Calculated properties

Crystal & Case & Theory & Remark & Number of free carriers each dopant contributes to the host bands \\
\hline
InAlP$_{2}$ (P-4m2) doped with germanium to 6.8×10²⁰ cm⁻³ (6.25% of the aluminum sites) & chemically ordered alloy, periodic neutral impurities, r2SCAN lattice of the undoped host, spin-orbit coupling neglected & TASK on r2SCAN geometries & not checked against measurements; one dopant per cell can't show mixed charge states & 0.00 \\
tetragonal SnO$_{2}$ (P42/mnm) with 4.17% of the Sn atoms replaced by Te (1.1×10²¹ cm⁻³) & periodic charge-neutral doping, pristine r2SCAN lattice constants, SOC not included & HSE06 on r2SCAN geometries & not checked against measurements; one dopant per cell can't show mixed charge states & 0.00 \\
C2/m β-Ga$_{2}$O$_{3}$ with 1.67% Ti substitution on the Ga sublattice (6.3×10²⁰ dopants/cm³) & neutral dopant in a periodic supercell, site coordinated by 6 O, undoped r2SCAN lattice parameters, without SOC & TASK on r2SCAN geometries & not checked against measurements; one dopant per cell can't show mixed charge states & 0.00 \\
In-site-doped InAs (F-43m) with 5.6×10²⁰ Ga atoms per cm³ (3.12% of that sublattice) & neutral dopant repeated periodically, cell clamped at the dopant-free r2SCAN+rVV10 lattice, SO coupling ignored & LAK on r2SCAN geometries & not checked against measurements & 0.00 \\
heavily antimony-doped AlN (P63mc, 2.78% of the nitrogen replaced, 1.3×10²¹ dopant atoms/cm³) & periodic charge-neutral doping, pristine r2SCAN lattice constants, SOC not included & DFT-r2SCAN & not checked against measurements & 0.00 \\
In-site-doped In$_{2}$O$_{3}$ (Ia-3) with [As]/([As] + [In]) = 3.12% (9.5×10²⁰ cm⁻³) & uncharged dopants in a regular array, each next to 6 oxygen atoms, r2SCAN lattice as before doping, point symmetry 1 at the dopant, SOC ignored & DFT-r2SCAN & not checked against measurements; another form is close in energy, and other methods may prefer it; one dopant per cell can't show mixed charge states & 0.00 \\
P-4m2 phase of InAlP$_{2}$ in which carbon substitutes for 12.5% of the aluminum atoms (1.4×10²¹ dopants per cm³) & chemically ordered alloy, neutral supercell dopants, host r2SCAN lattice constants, m site symmetry, SOC neglected & LAK on r2SCAN geometries & not checked against measurements; another form is close in energy, and other methods may prefer it; one dopant per cell can't show mixed charge states & 0.00 \\
P-site-doped InP (F-43m) with 6.1×10²⁰ Sb atoms per cm³ (3.12% of that sublattice) & neutral dopant repeated periodically, cell clamped at the dopant-free r2SCAN+rVV10 lattice, SO coupling ignored & TASK on r2SCAN geometries & not checked against measurements & 0.00 \\